Calculated properties

amorphous In-Ga-Zn oxide (In:Ga:Zn = 2:1:1), O atom (bonded to 2 In and 2 Zn; 3.19 Å from the defect) at interstitial H (charge +1; as a hydroxyl; nearest metals Zn at 2.5 Å, In at 2.5 Å, Ga at 2.7 Å, In at 2.7 Å and In at 2.9 Å) / HSE06 on r²SCAN geometries (remark: such values missed their lab check; a learned potential made the glass; includes a lasting rearrangement of the glass) / nuclear quadrupole coupling constant C_Q of ¹⁷O 2.48 MHz
cuprite copper(I) oxide, complex of substitutional sodium on the copper site and a hydrogen interstitial defect, charge +1, C1 symmetry, local vibrational mode: the 4th highest of 6, mostly of atoms other than the defect's H, in a phonon gap / r2SCAN meta-GGA (remark: the structure may be metastable in r2SCAN) / squared amplitude of the normalised mass-weighted eigenvector on one O atom at a distance of 0.98 Å from the defect H 0.68 / fraction of the mode's kinetic energy localized on the defect's H atom 0.08 / kinetic energy fraction of the mode localized on a Cu atom near the defect 0.06
clean Ir(111) surface, C atom (bonded to H, 2 C and Ru; C-C 1.42 to 1.44 Å, C-Ru 2.24 Å; one of 5 alike) of intact adsorbed RuCp2, coverage 0.98 per nm² / r²SCAN ΔSCF on r²SCAN+rVV10 geometries (remark: its lab check passed, but had no case like this; partly dissociated, with a bond stretched by over 18%; at best metastable, as a reacted form is lower; a charge-transfer final state, so the main line may lie higher) / C 1s core-level binding energy relative to EF (calibrated against one experimental peak) 284.56 eV
La/Mo-codoped Hf0.5Zr0.5O2 in the antipolar Pbca phase, 12.5 cation% La and 6.25 cation% Mo, stress-free, one quasi-random Hf13Zr13La4Mo2O64 cell / HSE06 on r²SCAN+rVV10 geometries (remark: not checked against measurements) / calculated E_gap (counting any defect levels) 3.0 eV
gaseous Ga(O2CH)3, name: tris(formato)gallium / binary-encounter-Bethe (BEB) theory on Hartree-Fock orbitals with an ωB97M-V threshold (remark: this method missed its lab check) / maximum total electron-impact ionization cross section 15.3 Å²
B3 aluminum arsenide, complex of substitutional carbon on the arsenic site and substitutional tellurium on the arsenic site, charge 0, Cs symmetry / RPBE at r²SCAN's lattice (remark: further local modes may be missing) / ⟨d(C–Al)⟩ (defect C, 4 neighbors, 64-site cell, 1 k-point) 2.016 Å
amorphous GeS2 with one added Ni atom, charge +1, Fermi level at mid-gap, mean over cells' lowest sites / PBEsol on r²SCAN geometries (remark: not checked against measurements; a learned potential made the glass; the guest binds to a flaw of the glass in some cells; charge or spin leaves the guest in some cells) / heat of solution relative to bulk Ni 0.51 eV / formation energy with μ_Ni set to the energy of an isolated Ni atom -4.95 eV
hydroxylated (101) surface of α-cristobalite SiO2, 4.9 OH nm⁻², all single silanols, reaction O-VOCl2* + H2O → O-VCl2(OH)2* (addition across a double bond; following O-H* + VOCl3 → O-VOCl2* + HCl; the grafted V is bonded to one O of the surface), 1.63 nm² cell / RPBE//r²SCAN+rVV10 (remark: not checked against measurements) / energy barrier measured from the adsorbed state 1.43 eV / ΔE‡ measured from the infinitely separated reactants 1.03 eV / reverse barrier height Eb,rev 0.10 eV
gaseous Mo(C2Me2)(CO)5, name: (2-butyne)pentacarbonylmolybdenum / ωB97X-D3(BJ) / zero-point vibrational energy 3.497 eV
SiCl4 adsorbed on Si-terminated tetragonal WSi2(112) precovered with 4.8 Cl per nm², 1.24 nm² cell / r²SCAN+rVV10//rev-vdW-DF2 (remark: the same calculation in rev-vdW-DF2 missed its lab check on clean surfaces) / adsorbate binding energy (negative = attractive) -0.28 eV / shift in adsorption energy vs. the clean surface (positive if weaker) 0.14 eV
near-interface N_O in an a-Al2O3/a-InGa3Zn2O8 stack, 0.2 Å into the amorphous InGa3Zn2O8 from interface 1, at a site bonded to 1 Al + 1 Ga + 1 Zn / HSE06 hybrid DFT (remark: one site in one model) / total spin magnetisation in charge state -1 0.00 Bohr magnetons / shortest bond length of the N atom, to Ga, charge state -1 1.870 Å / net atomic charge on the N atom from IAO population analysis, charge state -1 -1.22 e
CN adlayer on the Rh(100) surface, 1.16 nm² cell / optB88-vdW//rev-vdW-DF2 / average formation energy per adsorbate at a coverage of 0.9 nm⁻², relative to gas-phase CH4, NH3 and H2 1.44 eV / average formation energy per adsorbate at a coverage of 3.4 nm⁻², relative to gas-phase CH4, NH3 and H2 1.50 eV / average formation energy per adsorbate at a coverage of 5.2 nm⁻², relative to gas-phase CH4, NH3 and H2 1.60 eV / average formation energy per adsorbate at a coverage of 6.9 nm⁻², relative to gas-phase CH4, NH3 and H2 1.72 eV / average formation energy per adsorbate at a coverage of 8.6 nm⁻², relative to gas-phase CH4, NH3 and H2 2.14 eV / average formation energy per adsorbate at a coverage of 10.3 nm⁻², relative to gas-phase CH4, NH3 and H2 2.42 eV
amorphous In-Ga oxide (In:Ga = 3:1), O atom (bonded to 4 In at 2.10 to 2.37 Å), defect-free, quenched sample 5 / LAK on r²SCAN geometries (remark: such values missed their lab check; a learned potential made the glass) / nuclear quadrupole coupling constant C_Q of ¹⁷O 2.48 MHz
Pt interstitial in hydrogenated amorphous silicon carbonitride (a-SiCN:H, 39 at.% H), charge +1, Fermi level at mid-gap, mean over cells' lowest sites / r²SCAN+rVV10 on r²SCAN geometries (remark: not checked against measurements; the glass is a bond-switching model) / heat of solution relative to bulk Pt 2.45 eV / formation energy with μ_Pt set to the energy of an isolated Pt atom -3.66 eV
amorphous InGaZnO_x (In/Ga/Zn molar ratio 1/3/6), H atom (neighbours Ga at 1.64 Å (which has 4 O), Zn at 1.78 Å (4 O); nearest O at 2.44 and 2.47 Å) at an O vacancy holding one H (charge 0; as H on metal; the missing O was bonded to 1 Ga and 3 Zn; nearest metals Zn at 1.5 Å, Ga at 2.0 Å, Zn at 2.5 Å, Ga at 3.1 Å and Zn at 3.1 Å) / LAK on r²SCAN geometries (remark: a learned potential made the glass; this form is never the stable one in HSE06) / spin-up minus spin-down s-electron count in the atomic PAW sphere 0.004 electrons
a-In-Ga-O (cation ratio In:Ga = 1:1), O atom (bonded to 4 In; 3.24 Å from the defect) at an O vacancy with one H 2.5 Å away (charge -1; as H on metal; the missing O was bonded to 3 In; the metals nearest to the vacant site are In at 1.6 Å, In at 1.9 Å, In at 2.2 Å, Ga at 3.2 Å and In at 3.5 Å) / LAK on r²SCAN geometries (remark: such values missed their lab check; a learned potential made the glass; metals trap two of the electrons, and in HSE06 such forms are almost never as stable as charge +1; the sign means little, as η is near 1) / nuclear quadrupole coupling constant C_Q of ¹⁷O 2.13 MHz
reaction MoCp(CO)2(NO)(g) + 1/12 N2H4(g) → Mo(s) + 5/6 CpH(g) + 17/6 CO(g) + 7/12 N2(g) + 1/6 H2O(g) / rev-vdW-DF2 (remark: this method missed its lab check, putting depositions too far uphill) / ΔE_elec of reaction 1.85 eV / ΔG_rxn (200 °C, each gas at 1 bar) -0.74 eV / ΔG_rxn (300 °C, each gas at 1 bar) -1.23 eV / ΔG_rxn (400 °C, each gas at 1 bar) -1.72 eV
solid C7H16BN (SMILES [BH3-][N+]12CCC(CC1)CC2), molecular crystal, space group P213, 4 formula units per primitive cell / rev-vdW-DF2 (remark: this method missed its lab check on differences between like compounds; melting and decomposition are ignored; this functional's sublimation energies depend on the pseudopotentials) / common logarithm of the equilibrium vapor pressure in Pa at 25 °C -1.6 / common logarithm of the equilibrium vapor pressure in Pa at 75 °C 0.7 / common logarithm of the equilibrium vapor pressure in Pa at 125 °C 2.4 / common logarithm of the equilibrium vapor pressure in Pa at 175 °C 3.7 / temperature at which the vapour pressure of the solid reaches 1 Torr 388 K
a Si vacancy near the interface of HfSiO4 on Si(001), 8.6 Å into the Si from interface 1, the upper (001) face of Si against HfSiO4, at a site bonded to 4 Si, Fermi level at the VBM of Si, against Si / r2SCAN meta-GGA (remark: one site in one model; the defect moves or rebonds away from this site; not converged with the cell's size; not checked against measurements) / defect formation energy E_f for q = -1 4.36 eV
B-decorated Σ5 (310)[001] symmetric tilt grain boundary in bcc W, interstitial, 6.3 solute atoms per nm² / PBEsol + Landauer transport (remark: the same calculation in r2SCAN missed its lab check on pure metals' clean boundaries; the solute changed the boundary's structure; may not be converged) / additional specific resistance due to the solute 1.02 fΩ m² / specific resistance (resistance × area) 2.04 fΩ m² / mean reflection coefficient for electrons 66.0 % / area-normalized Landauer conductance 0.3231 ×10¹⁵ S/m²
a-Ga-Zn-O (cation ratio Ga:Zn = 5:1), O atom (neighbours Ga at 1.84 Å (which has 4 O), Ga at 1.90 Å (5 O), Ga at 1.94 Å (4 O); 1.95 Å from the defect) at an O vacancy with one H 4.0 Å away (charge +1; as H on metal; the missing O was bonded to 3 Ga; the metals nearest to the vacant site are Ga at 1.7 Å, Ga at 2.1 Å, Ga at 2.4 Å, Ga at 3.0 Å and Ga at 3.4 Å) / LAK ΔSCF on r²SCAN geometries (remark: not checked against measurements; a learned potential made the glass; includes a lasting rearrangement of the glass; without the cell's charged background, about 0.2 eV higher per unit of positive charge) / core-electron binding energy shift ΔCEBE of O 1s from the O mean in the defect-free film 0.27 eV
second intermediate in the aqueous cleavage of the Si-Si bond of Si(OH)3-Si(OH)3 (a cluster model of silicon) by water, 3 further explicit waters, in pure water, associative path; at this point: with the bond broken and a new group on the center / ωB97M-V/SMD//B3LYP-D4 / IAO net charge q(Si) of the central atom 1.94 e / IAO charge on the leaving Si 0.93 e
tungstenite (tungsten disulphide) in P63/mmc, substitutional nitrogen on the sulfur site, net spin 1 μB at charge 0 and 0 μB at charge -1 / HISS / mass-weighted structural difference ΔQ = (Σ mi ΔR_i²)^½ between charge states 0 and -1 0.60 amu^½ Å / maximum displacement of any atom between the q = 0 and q = -1 geometries 0.03 Å
hydrogen interstitial (H_i) in amorphous In-Ge oxide with In:Ge = 5:1, mean over O sites bonded to 4 In / r2SCAN meta-GGA (remark: a learned potential made the glass; not checked against measurements) / site energy relative to the O-site mean in charge state +1 0.02 eV